Simulation summary

homogeneous gas-phase protolytic reaction between SiBr₄ and (CH₃)₂NNH₂ producing SiBr₃NHN(CH₃)₂ and HBr | ωB97M-V//ωB97X-D3(BJ) (remark: this method missed its lab check on activation energies; part of the path wasn't followed, so the barrier may be higher) | enthalpic barrier at 298 K from infinitely separated reactants along the singlet reaction path 47.3 kJ mol⁻¹
homogeneous gas-phase protolytic reaction between BH₂Br and H₂ producing BH₃ and HBr | PW6B95-D3(BJ)//ωB97X-D3(BJ) (remark: the same calculation in ωB97M-V missed its lab check on activation energies) | enthalpic barrier at 298 K from infinitely separated reactants along the singlet reaction path 85.3 kJ mol⁻¹
oxidative addition RhH(CO)₃(g) + Si₂H₆(g) → RhH(SiH₃)₂(CO)₃(g) | PW6B95-D3(BJ)//ωB97X-D3(BJ) (remark: the same calculation in ωB97M-V missed its lab check on activation energies) | enthalpic barrier at 298 K from infinitely separated reactants along the singlet reaction path 16.0 kJ mol⁻¹
the gas-phase ligand exchange RhCl3 + SiH3N(CH3)2 → Rh(N(CH3)2)Cl2 + SiH3Cl | PW6B95-D3(BJ)//ωB97X-D3(BJ) (remark: not checked against measurements; a ground state's spin is unsure) | activation enthalpy ΔH‡ at 298 K for the triplet pathway from isolated reactants -64.4 kJ mol⁻¹
homogeneous gas-phase protolytic reaction between Ga(CH₃)₃ and PH₃ producing Ga(CH₃)₂(PH₂) and CH₄ | ωB97M-V//ωB97X-D3(BJ) (remark: this method missed its lab check on activation energies) | enthalpic barrier at 298 K from infinitely separated reactants along the singlet reaction path 113.8 kJ mol⁻¹
gas-phase reaction MoCp2 + SiH(OSiH3)3 → MoH(Si(OSiH3)3)Cp2, second reactant: a molecular model of a hydride; surface modeled: silica | PW6B95-D3(BJ)//ωB97X-D3(BJ) (remark: not checked against measurements; spin-contaminated) | enthalpic barrier at 298 K from infinitely separated reactants along the singlet reaction path 4.6 kJ mol⁻¹
gas-phase protolysis Co(Me-amd)2 + N2H4 → Co(Me-amd)(NH2NH) + HMe-amd, HMe-amd: N,N'-dimethylacetamidine, Me-amd: N,N'-dimethylacetamidinate | PBE0-D3(BJ)//ωB97X-D3(BJ) (remark: the same calculation in ωB97M-V missed its lab check on activation energies; the saddle lies below the separated products) | enthalpy of activation at 298 K relative to the separated reactants on the quartet path -40.8 kJ mol⁻¹
the gas-phase silylation Mo(CH2CHCH2)4 + Si2H6 → Mo(CH2CHCH2)3(SiH3) + SiH3CH2CHCH2 | r2SCAN-D4//ωB97X-D3(BJ) (remark: not checked against measurements; part of the path wasn't followed, so the barrier may be higher) | enthalpic barrier at 298 K from infinitely separated reactants along the singlet reaction path 199.9 kJ mol⁻¹
oxidative addition [Rh(Me-amd)(CO)] + HF → [RhH(Me-amd)F(CO)] in the gas phase, Me-amd: N,N'-dimethylacetamidinate | PW6B95-D3(BJ)//ωB97X-D3(BJ) (remark: the same calculation in ωB97M-V missed its lab check on activation energies) | enthalpic barrier at 298 K from infinitely separated reactants along the singlet reaction path 12.7 kJ mol⁻¹
gas-phase protonolysis MoO₂F₂ + CH₃CH(CH₃)OH → MoO₂(CH₃CH(CH₃)O)F + HF | ωB97M-V//ωB97X-D3(BJ) (remark: this method missed its lab check on activation energies) | enthalpic barrier at 298 K from infinitely separated reactants along the singlet reaction path 0.5 kJ mol⁻¹
ligand-exchange pathway from CuCl + GeH₄ to CuH + GeH₃Cl in the gas phase | CCSD(T)//ωB97X-D3(BJ) (remark: not checked against measurements; the saddle lies below the separated products; its basis overbinds saddles with such heavy atoms, so the barrier is probably too low) | enthalpic barrier at 298 K from infinitely separated reactants along the singlet reaction path 6.0 kJ mol⁻¹
homogeneous gas-phase protolytic reaction between WBr₄I and HI producing WBr₃I₂ and HBr | ωB97M-V//ωB97X-D3(BJ) (remark: this method missed its lab check on activation energies; strong spin-orbit coupling is left out) | activation enthalpy ΔH‡ at 298 K for the doublet pathway from isolated reactants 24.4 kJ mol⁻¹